First-principles data

UGeSe (space group I4/mmm); LDA+SOC; density of electronic states g(E) within roughly 0.2 eV on either side of the Fermi level 1.575 states/eV per atom; largest atomic spin magnetic moment 1.101 Bohr magnetons; largest magnitude of the atomic orbital moment μ_L 1.697 Bohr magnetons [expt.: ordered moment 0.3 μB (UGeTe type, for U)]
Au5Zn4Ge (space group P4/mmm), at 8 GPa; HISS; density of electronic states g(E) within roughly 0.2 eV on either side of the Fermi level 0.180 states/eV per atom
Ba3IrO5 (space group Immm); r²SCAN; density of electronic states g(E) within roughly 0.2 eV on either side of the Fermi level 0.274 states/eV per atom
Co3Ni3In2 (space group R3m); r²SCAN; density of electronic states g(E) within roughly 0.2 eV on either side of the Fermi level 0.948 states/eV per atom; spin polarisation near the Fermi level -58.61 %; largest atomic spin magnetic moment 2.074 Bohr magnetons
Yb2NiPdSb2 (space group P-4m2), keeping the Yb2PdPtSb2 lattice; AM05 (remark: 4f moments left out); density of electronic states g(E) within roughly 0.2 eV on either side of the Fermi level 0.862 states/eV per atom; largest atomic spin magnetic moment 0.000 Bohr magnetons
Ti5WRu4 (space group P4/mmm), pressurized to 4 GPa; GGA-PBEsol; density of electronic states g(E) within roughly 0.2 eV on either side of the Fermi level 0.466 states/eV per atom
BaCa2Zn2CdIn (space group R3m); SG4; density of electronic states g(E) within roughly 0.2 eV on either side of the Fermi level 0.697 states/eV per atom
Hf4MnRh3 (space group P4/mmm), +0.8% axial strain in the [110] direction; r²SCAN; density of electronic states g(E) within roughly 0.2 eV on either side of the Fermi level 0.560 states/eV per atom; E(ε) − E(0) 0.619 meV/atom; uniaxial stress σ (positive in tension) 1.446 GPa
PbZn4S3Te2 (space group I4/mmm), keeping the PbCd4S3Te2 lattice; MS-PBEl; density of electronic states g(E) within roughly 0.2 eV on either side of the Fermi level 0.177 states/eV per atom
KCd4Bi3 (space group P4/mmm); HSE; density of electronic states g(E) within roughly 0.2 eV on either side of the Fermi level 0.092 states/eV per atom
VMo2 (space group I4/mmm); r²SCAN; density of electronic states g(E) within roughly 0.2 eV on either side of the Fermi level 0.484 states/eV per atom; ⟨v_F⟩ 7.106 10⁵ m/s
NiIn2AlO6 (space group R3); r²SCAN; density of electronic states g(E) within roughly 0.2 eV on either side of the Fermi level 0.379 states/eV per atom; spin polarisation near the Fermi level 100 %; largest atomic spin magnetic moment 1.020 Bohr magnetons
Co4PtNi3 (space group C2/m); DFT-LDA; density of electronic states g(E) within roughly 0.2 eV on either side of the Fermi level 1.214 states/eV per atom; spin polarisation near the Fermi level -67.85 %; largest atomic spin magnetic moment 1.667 Bohr magnetons
TiRhCoGa (space group F-43m); r²SCAN (remark: not the ground state); density of electronic states g(E) within roughly 0.2 eV on either side of the Fermi level 0.331 states/eV per atom; ⟨v_F⟩ 4.003 10⁵ m/s; spin polarisation near the Fermi level 93.06 %; isotropic shear modulus μ (Hill approximation) 83.90 GPa; VRH-averaged elastic modulus E 219.7 GPa; C11 262.5 GPa
Sc4AsTe4 (space group C2/m); DFT-LDA; density of electronic states g(E) within roughly 0.2 eV on either side of the Fermi level 0.306 states/eV per atom
PS2 (space group P-3m1); r2SCAN+D3(BJ); density of electronic states g(E) within roughly 0.2 eV on either side of the Fermi level 0.343 states/eV per atom; ⟨v_F⟩ 6.212 10⁵ m/s; isotropic shear modulus μ (Hill approximation) 25.61 GPa; VRH-averaged elastic modulus E 65.53 GPa; C11 177.3 GPa; C12 72.20 GPa
Nb6NiCu (space group Pm-3); DFT-LDA; density of electronic states g(E) within roughly 0.2 eV on either side of the Fermi level 1.333 states/eV per atom
wilkmanite (Ni3Se4) (space group C2/m); HSE12s; density of electronic states g(E) within roughly 0.2 eV on either side of the Fermi level 0.334 states/eV per atom
TaRuFeTl (space group F-43m); r2SCAN+rVV10; density of electronic states g(E) within roughly 0.2 eV on either side of the Fermi level 0.268 states/eV per atom; ⟨v_F⟩ 1.950 10⁵ m/s
hcp Li; HSE12s; density of electronic states g(E) within roughly 0.2 eV on either side of the Fermi level 0.436 states/eV per atom; ⟨v_F⟩ 9.071 10⁵ m/s; isotropic shear modulus μ (Hill approximation) 5.58 GPa; VRH-averaged elastic modulus E 14.67 GPa; C11 23.12 GPa; C12 12.77 GPa [expt.: Li (Im-3m): shear modulus 4.22 GPa, Young's modulus 11.47 GPa]
MgTiFe4 (space group F-43m), -0.5% axial strain in the [111] direction; SCAN+rVV10 (remark: doubtful); density of electronic states g(E) within roughly 0.2 eV on either side of the Fermi level 0.729 states/eV per atom; spin polarisation near the Fermi level -20.54 %; largest atomic spin magnetic moment 2.015 Bohr magnetons
Ru2O3 (space group C2/m), keeping the V2O3 lattice; GGA-PBEsol; density of electronic states g(E) within roughly 0.2 eV on either side of the Fermi level 0.439 states/eV per atom
Ni2AuIn4 (space group R-3m); vdW-DF3-opt2; density of electronic states g(E) within roughly 0.2 eV on either side of the Fermi level 0.484 states/eV per atom
Nb3Sb2 (space group R-3m), pressurized to 2 GPa; GGA-PBEsol; density of electronic states g(E) within roughly 0.2 eV on either side of the Fermi level 0.704 states/eV per atom